According to DFT-PBEsol, orthorhombic TiMo2Co (space group Imm2, no. 44) (up-down-up-down spin configuration) has a near-Fermi-level density of states (DOS, window half-width ≈ 0.4 eV) of 1.009 states/eV per atom, a maximum atom-resolved spin moment of 0.986 μB and an E − E(parallel-spin start) of -5.344 meV per Co atom.
According to HSE12s, Mn5Ga2Ge (space group I-4m2) (-1% biaxial strain in the (001) plane) (remark: not the ground state) has a near-Fermi-level density of states (DOS, window half-width ≈ 0.4 eV) of 0.373 states/eV per atom and a maximum atom-resolved spin moment of 4.187 μB.
According to HSE12s, monoclinic Ir2Pb5 (space group C2/c, no. 15) has a near-Fermi-level density of states (DOS, window half-width ≈ 0.4 eV) of 0.407 states/eV per atom.
At the DFT-PBEsol level, CrCo3Sb4 (space group P-3m1) (spins parallel) shows a near-Fermi-level density of states (DOS, window half-width ≈ 0.4 eV) of 0.678 states/eV per atom, a spin polarization around the Fermi energy of 3.14 % and a maximum atom-resolved spin moment of 2.732 μB.
At the DFT-r2SCAN level, hexagonal V3CoN2 (space group P63/mmc, no. 194) (remark: doubtful) shows a near-Fermi-level density of states (DOS, window half-width ≈ 0.4 eV) of 0.759 states/eV per atom, a spin polarization around the Fermi energy of -1.35 % and a maximum atom-resolved spin moment of 1.763 μB.
At the DFT-r2SCAN level, MoPd2Cu (space group Fmmm) shows a near-Fermi-level density of states (DOS, window half-width ≈ 0.4 eV) of 0.850 states/eV per atom.
At the DFT-PBEsol level, monoclinic SnTaPt2Se8 (space group P2/m, no. 10) shows a near-Fermi-level density of states (DOS, window half-width ≈ 0.4 eV) of 0.271 states/eV per atom.
According to BLYP, orthorhombic Ti3VC3 (space group Cmcm, no. 63) has a near-Fermi-level density of states (DOS, window half-width ≈ 0.4 eV) of 0.468 states/eV per atom.
According to BEEF-vdW, rhombohedral PuAl3 (space group R-3m, no. 166) (+3.6% uniaxial deformation along [11-20]) (remark: not the ground state) has a near-Fermi-level density of states (DOS, window half-width ≈ 0.4 eV) of 1.507 states/eV per atom, a spin polarization around the Fermi energy of 70.06 % and a maximum atom-resolved spin moment of 5.145 μB.
According to DFT-r2SCAN, orthorhombic Fe4CoPd3B4 (space group Amm2, no. 38) (fixed Fe4CoNi3B4 cell) has a near-Fermi-level density of states (DOS, window half-width ≈ 0.4 eV) of 0.449 states/eV per atom, a spin polarization around the Fermi energy of -36.75 % and a maximum atom-resolved spin moment of 2.714 μB.
According to optB86b-vdW, orthorhombic Mg4La4BiAs3O2 (space group Amm2, no. 38) has a near-Fermi-level density of states (DOS, window half-width ≈ 0.4 eV) of 0.479 states/eV per atom.
According to WC, orthorhombic CdPbAs2 (space group Ama2, no. 40) (fixed CdSnAs2 cell) has a near-Fermi-level density of states (DOS, window half-width ≈ 0.4 eV) of 0.178 states/eV per atom.